Computed values

- bilayer of α-In2Se3-type Al2Se3 (fourfold side down) sliding from AbBcA BcCaB to AbBcA CaAbC stacking, stacking listed bottom to top, anions in uppercase: rev-vdW-DF2 (remark: not checked against measurements; rough, as the gap is nearly or fully closed; sensitive to the choice of valence shells; a change to the β form may be easier than sliding) sliding barrier (out of AbBcA BcCaB stacking) 18.32 meV per unit cell, sliding barrier per area (out of AbBcA BcCaB stacking) 1.493 meV/Å², sliding barrier (out of AbBcA CaAbC stacking) 11.77 meV per unit cell
- a bilayer of α-In2Se3-type In2Te3 (fourfold side up) on α-In2Se3-type In2Te3 (fourfold side down) sliding from AbBcA BaCcB to AbBcA CbAaC stacking, sites lettered from the bottom, anions in capitals: r2SCAN+rVV10 (remark: not checked against measurements; a layer's own planes slip at some shifts, so it may keep its form only by symmetry; a change to the β form may be easier than sliding) sliding energy barrier 27.25 meV per unit cell, sliding energy barrier per unit area 1.683 meV/Å^2
- a bilayer of α-In2Se3-type In2S3 (fourfold side up) on α-In2Se3-type In2S3 (fourfold side down) sliding from AbBcA BaCcB to AbBcA CbAaC stacking, at +2% biaxial strain, sites lettered from the bottom, anions in capitals: optB86b-vdW (remark: not checked against measurements; this method probably binds layers somewhat too strongly; a change to the β form may be easier than sliding) sliding energy barrier 26.21 meV per unit cell, sliding energy barrier per unit area 1.930 meV/Å^2
- bilayer of MoSSe (Se-Mo-S from the bottom) on MoSSe (S-Mo-Se from the bottom) sliding from AbA BcB to AbA CaC stacking, under 1 GPa of vertical compressive stress, atomic planes lettered upward, capitals mark anions: optB86b-vdW (remark: not checked against measurements; sensitive to the choice of valence shells) sliding energy barrier 20.88 meV per unit cell, sliding energy barrier per unit area 2.317 meV/Å^2, peak interlayer shear stress τ_max 628 MPa
- an antiparallel bilayer of GaSe-type AlSe on PtSe2 sliding from AbC AccA to AbC BaaB stacking, sites lettered from the bottom, anions in capitals, strained to a common lattice: r2SCAN+rVV10 (remark: not checked against measurements) ΔE_slide out of AbC BaaB stacking 16.88 meV per unit cell, sliding barrier per area (out of AbC BaaB stacking) 1.413 meV/Å², sliding barrier out of AbC AccA stacking 14.32 meV per unit cell, peak interlayer shear stress (out of AbC BaaB stacking) 320 MPa